MgZnO2 (Pmc21) with Ce on 6.25% of the Zn sites (1.3×10²¹ cm⁻³), ordered alloy, periodic array of neutral dopants, at the undoped r2SCAN lattice, no spin-orbit coupling | TASK on r²SCAN geometries (remark: not checked against measurements; the mass is rough, as the band is strongly mixed) | band velocity at the Fermi surface normalized to the undoped band's (corrected for the dopant array's band folding): 0.84
Rh(111) with its terrace covered by 1.0 F per nm², etch step *RhF3 + *F → RhF4(g) (the Rh is an adatom, and takes F from the terrace), 0.99 nm² cell | transition-state theory on rev-vdW-DF2//r²SCAN+rVV10 (remark: not checked against measurements; a higher saddle may lie on the way; its electronic state is in doubt; r2SCAN+rVV10's magnetism here may be an artefact; the initial surface has a lower form; the products lie above the transition state) | log10 of the barrier-crossing rate constant in s⁻¹ at 25 °C: 7.6 | log10 of the barrier-crossing rate constant in s⁻¹ at 250 °C: 10.0 | log10 of the barrier-crossing rate constant in s⁻¹ at 600 °C: 11.2
bare Ru(0001), band of the antisymmetric N-C stretch of CH3 bonded to N (mixed with the rock of CH3 bonded to N; one mode per cell) at the reacting site after the step SiMe3* → SiMe2* + Me* (earlier: SiMe3(NMe2) dissociates at its bond to NMe2), 1.0 nm² cell | DFT (PBEsol) (remark: the product may have lower forms) | mean length of the bonds involved in the stretch: 1.456 angstrom
amorphous phase of ZnSnO3, reaction Zn-O + H2 → Zn-H + H-O of one molecule with one Zn-O bond, at one 1.99 Å bond picked as typical, with the attacked Zn bonded to 4 O, and the leaving O to 4 Zn at angles of 90°, 109° and 113° to the bond | PBE0-D3(BJ) on r²SCAN+rVV10 geometries (remark: the same calculation in r2SCAN+rVV10 missed its lab check on reaction energies; a learned potential made the glass; other bonds change too; the search is unsure in glasses with a metal; reducing the cations instead may be far more favourable) | ΔE_rxn (vs. free molecule + empty glass, negative = favourable): 0.77 eV
amorphous SiO2 on amorphous InGaZnO4, O atom (bonded to 2 Ga at 1.85 to 1.86 Å and 1 Zn at 2.14 Å; 3.2 Å from the defect's centre; 3.5 Å into the amorphous InGaZnO4 from the interface) at an O vacancy with added S (charge 0; 0.7 Å into the amorphous InGaZnO4 from the interface) in a stack | HSE06 ΔSCF (remark: atoms' shifts narrowly missed their lab check; one small model of the interface) | O 1s core-level shift with respect to the mean binding energy in the interior of a-InGaZnO4 without the defect: 0.06 eV
alpha-quartz silicon(IV) oxide, Zr(Si)–O(i) pair, charge -1, spin 1/2, about C1 symmetry, nucleus: Zr with 5 O at 1.95 to 2.06 Å, part of the defect, 2.06 Å from the atom with the most spin | PBEsol on HSE06 geometries (remark: the isotropic part lacks core polarization) | Zr-91 spin-dipolar hyperfine constant A_dip (A∥ = A_iso + 2A_dip): 1.00 MHz
tetragonal strontium titanium trioxide, point defect Mn(Ti), charge -1, spin 2, about C1 symmetry, nucleus: Ti with 6 O at 1.80 to 2.05 Å, 3.89 Å from the atom with the most spin | DD-PBE0 on HSE06 geometries (remark: some of the distortion may be the host's own) | Voronoi spin population of the atom: 0.027 electrons
reaction Al(dmap)(CH3)* → Al(CH3)* + dmap* on Al/Cu-terminated θ-CuAl2(101), dmap: 1-dimethylamino-2-propoxide | r²SCAN+rVV10//rev-vdW-DF2 (remark: this method puts whole depositions too far uphill) | surface reaction energy ΔE, each adsorbate in its own cell: 0.63 eV
dissociation of adsorbed CH3CH2OH into adsorbed CH2CH2OH and H on I-precovered Mo(110) (5.3 I atoms per nm²), 1.12 nm² cell | harmonic transition-state theory on optB88-vdW//rev-vdW-DF2 (remark: the same calculation in rev-vdW-DF2 missed its lab check on clean surfaces' barriers; the layer rearranges into a higher form than its reference, and a lower one may exist; the barrier may be too high, as the path starts above the reactants' lowest state) | log10 of the forward rate constant in s⁻¹ at 200 °C: -0.3 | log10 of the forward rate constant in s⁻¹ at 300 °C: 1.7 | log10 of the forward rate constant in s⁻¹ at 400 °C: 3.1
bixbyite diindium trioxide (Ia-3), W(In)–O(i) pair, charge +1, C1 symmetry, local vibrational mode: the 4th highest of 5, mostly of atoms other than the defect's O | r2SCAN meta-GGA | modal KE fraction (O neighbor, 2.31 Å from defect O): 0.27 | modal KE fraction (O neighbor, 2.59 Å from defect O): 0.24 | modal KE fraction (O neighbor, 2.39 Å from defect O): 0.08 | fractional contribution of the defect's oxygen atom to the kinetic energy of the mode: 0.08 | modal KE fraction (O neighbor, 2.51 Å from defect O): 0.06 | mode KE fraction on one nearby O: 0.04
unsupported (110) slab of rutile TiO2 (space group P42/mnm) containing 6 cation layers, 2×1 cell, bare, doped with 1 Be for Ti and 1 O vacancy per 38 Å² cell, dopants in the second cation layer | LDA on r²SCAN+rVV10 geometries (remark: the same calculation in r2SCAN+rVV10 missed its lab check) | Be segregation energy relative to the film center, negative when favorable: 0.259 eV per Be
silicon dangling bond back-bonded to three silicon atoms near the interface of HfO2 with Si(001), 0.6 Å into the Si from interface 1, the upper (001) face of Si against HfO2, total charge 0, reaction: Si• + HCl → Si-Cl + H | r²SCAN+rVV10 (remark: one path at one site in one model; the bonds that change differ from those named; not checked against measurements) | ΔE_rxn (separated reactants → separated products): 1.17 eV
initially bare NbN(100), after replacing 1.3 N per nm² by 3 F each, removal of one surface atom as NbF(g), 0.78 nm² cell | rev-vdW-DF2//r²SCAN+rVV10 (remark: not checked against measurements; an upper bound) | removal energy at the easiest site found, with any ligands taken from the surface: 8.36 eV
4H-SiC (P63mc), Ti on Si's site next to interstitial N, in its lowest form at each charge | DD-r²SCAN (remark: not checked against measurements) | lowest of the three principal elastic dipole components, charge -1, Fermi level pinned to the VBM (positive = lattice dilation): 11.8 eV | middle eigenvalue of the elastic dipole tensor, charge state -1, E_F at the valence band maximum (positive for lattice expansion): 19.0 eV | largest elastic dipole eigenvalue at charge -1, Fermi energy at the valence-band maximum (positive if the lattice expands): 42.8 eV
tetragonal lead(II) titanate (P4mm), point defect Pt(Pb), with the pure elements as reservoirs | HSE06 hybrid DFT (remark: a hybrid suits this metal reservoir poorly; not checked against measurements) | formation energy ΔE_f with the Fermi level at the center of the bandgap: 2.26 eV | most stable charge state with the Fermi level at midgap: 0.00 e | defect formation energy of the +4 charge state for E_F at the valence band edge: 1.99 eV | defect formation energy of the +1 charge state for E_F at the valence band edge: 2.04 eV | defect formation energy of the 0 charge state for E_F at the valence band edge: 2.26 eV
an α-In2Se3-type monolayer of Ga2S2Se (S-Ga-S-Ga-Se from the bottom), the polar form is the one with its fourfold metal below, in the reversed form with its fourfold metal above, on the polar form's lattice | DFT (PBEsol) (remark: not checked against measurements) | E_VBM − E_vac (top side): -5.251 eV | E_CBM − E_vac (top side): -3.372 eV
wurtzite AlN (P63mc), Ga on Al's site next to Zn on Al's site, charge -1, atom: N with 2 Al at 1.84 Å, 1 Ga at 1.91 Å and 1 Zn at 2.01 Å, 1.9 Å from the defect | r2SCAN meta-GGA | N Bader charge q (ground state): -2.05 e | N Bader charge variation ΔQ with respect to the perfect lattice: 0.36 e
rock-salt magnesium monoxide, Ga(Mg)–H(i) pair, charge +1, spin 1/2, about C4v symmetry, nucleus: O with 1 H at 1.03 Å and 5 Mg at 1.93 to 2.18 Å, 1.03 Å from the atom with the most spin | HSE06 hybrid DFT (remark: this charge is never the stable one) | smallest-magnitude principal value of the ¹⁷O hyperfine tensor: -139 MHz | principal component of A(¹⁷O) with the second-largest magnitude: -139 MHz | largest-magnitude principal value of the ¹⁷O hyperfine tensor: -225 MHz | core-polarization contribution to the ¹⁷O isotropic hyperfine coupling constant: 21.5 MHz
beta-Ga2O3 (C2/m), Li on Ga's site next to a vacancy of O, charge -2, on the O site with 3 Ga at 1.84 to 1.94 Å and the Ga site with 6 O at 1.94 to 2.07 Å, atom: Li with 5 O at 1.95 to 2.22 Å, part of the defect | PBEsol ΔSCF on r²SCAN geometries (remark: such values missed their lab check, which had only other elements) | Li 1s core-level shift with respect to Li_Ga in the -2 charge state: 0.30 eV
zinc-blende GaSb (F-43m), Mn on Ga's site, charge -1, 5 unpaired electrons, no free-carrier scattering, 1e20 defects/cm³ | PBEsol (partly with r²SCAN force constants) + T-matrix and Boltzmann transport (remark: the same calculation in r2SCAN missed its lab check on dopants that give free carriers; leaves out scattering by the defect's spin or reorientation; the host's gap nearly or wholly closes in this functional) | average mass-only phonon-defect scattering rate at 0.5 THz: 0.0010 ns⁻¹ | average mass-only phonon-defect scattering rate at 1 THz: 0.028 ns⁻¹ | average mass-only phonon-defect scattering rate at 1.5 THz: 0.57 ns⁻¹ | average mass-only phonon-defect scattering rate at 2 THz: 0.91 ns⁻¹ | average mass-only phonon-defect scattering rate at 3 THz: 0.14 ns⁻¹
alpha-aluminum(III) oxide, Cl(O)–Zr(Al) pair, in its lowest form at each charge | HSE06 hybrid DFT (remark: the pair may not be bound; not checked against measurements) | E(2+/1+) - E_VBM: 5.48 eV | pressure derivative of the (+2/+1) level position above the valence-band maximum: 7 meV/GPa | pressure coefficient of the depth of the (+2/+1) charge transition level below the conduction band edge: 44 meV/GPa
surface-fluorinated monoclinic HfO2(-111) (F coverage: 18.3 atoms/nm²), reaction Hf* + 4 F* + HCOOH(g) → Hf vacancy + HfF3(HCOO)(g) + HF(g) at a top Hf atom (originally bonded to 6 F; already out on the surface, 6.3 Å from its lattice site), in a rebuilt form of the surface, 1.31 nm² cell | RPBE//r²SCAN+rVV10 (remark: r2SCAN+rVV10 missed its lab check on which materials etch; the surface has many rebuilt forms, and lower ones may exist; the surface is metastable, as it has a lower form) | overall reaction energy per removed atom: 1.31 eV
wurtzite Al0.67Sc0.33N(0001) film sandwiched between two Mo(110) electrodes under short-circuit boundary conditions, 8 cation planes thick, ordered alloy with zigzag chains of the rarer cation, bcc Mo strained to fit the film, abrupt single-domain model, with 1/3 N added for each outermost cation at its top interface, polarized away from the top interface | PBEsol with a finer k-mesh on r²SCAN+rVV10 geometries (remark: the same calculation in HSE06 missed its lab check; an electrode reconstructed) | φ_Bn at the interface where P points from the electrode into the film: 0.93 eV | electron SBH at the interface on the head side of the polarization vector: 1.16 eV | p-type Schottky barrier with polarisation pointing away from the interface: 1.91 eV | depth of the valence-band maximum below the electrode Fermi level (P toward the interface): 1.68 eV
elementary step CH3N(CH3)CH2CH2NCH2* → CH3N(CH3)CH2CH2N* + CH2* on CoSi2(110) with mixed Co/Si termination | r²SCAN+rVV10//rev-vdW-DF2 (remark: the same calculation in rev-vdW-DF2 missed its lab check) | activation energy from the adsorbed reactant: 0.76 eV | energy of the activated complex relative to the reactant in the gas phase: -2.21 eV